DFT results

* BN in the cubic F-43m structure with 1.56% of the N atoms replaced by Si (1.3×10²¹ cm⁻³), neutral impurities periodically arranged on sites of 3m symmetry, undoped crystal's r2SCAN cell dimensions, no spin-orbit interaction: LAK on r2SCAN geometries (remark: not checked against measurements; another form is close in energy, and other methods may prefer it) calculated mean energy of the lowest minority-spin impurity band in the gap (above the valence band edge) 1.72 eV, calculated bottom of the lowest minority-spin impurity band in the gap (above the valence band edge) 1.54 eV, calculated top of the lowest minority-spin impurity band in the gap (above the valence band edge) 1.94 eV, filling of the lowest minority-spin impurity band in the gap 100 %, share on Si of the lowest minority-spin impurity band in the gap 27 %, share on Si's neighbors of the lowest minority-spin impurity band in the gap 33 %
* 2H-WSe2 (P63/mmc) with Sn on 4.17% of the W sites (6.7×10²⁰ cm⁻³), bulk layered crystal, periodic array of neutral dopants, at the undoped r2SCAN+rVV10 lattice, site symmetry -6m2, no spin-orbit coupling: TASK on r2SCAN+rVV10 geometries (remark: not checked against measurements; another form is close in energy, and other methods may prefer it; the valence band edge is ill-defined) calculated mean energy of the lowest minority-spin impurity band in the gap (above the valence band edge) 0.38 eV, calculated bottom of the lowest minority-spin impurity band in the gap (above the valence band edge) 0.05 eV, calculated top of the lowest minority-spin impurity band in the gap (above the valence band edge) 0.60 eV, filling of the lowest minority-spin impurity band in the gap 33 %, share on Sn of the lowest minority-spin impurity band in the gap 3 %, share on Sn's neighbors of the lowest minority-spin impurity band in the gap 7 %
* 1.3×10²¹ cm⁻³ V-doped SiC (polytype 4H, P63mc, C-site dopant fraction 2.78%), ordered neutral dopant array, h-type site with 4 silicon neighbours, undoped r2SCAN cell, mirror (m) site symmetry, no spin-orbit coupling: r²SCAN (remark: not checked against measurements; another form is close in energy, and other methods may prefer it) calculated mean energy of the lowest minority-spin impurity band in the gap (above the valence band edge) 0.58 eV, calculated bottom of the lowest minority-spin impurity band in the gap (above the valence band edge) 0.48 eV, calculated top of the lowest minority-spin impurity band in the gap (above the valence band edge) 0.64 eV, filling of the lowest minority-spin impurity band in the gap 100 %, share on V of the lowest minority-spin impurity band in the gap 44 %, share on V's neighbors of the lowest minority-spin impurity band in the gap 23 %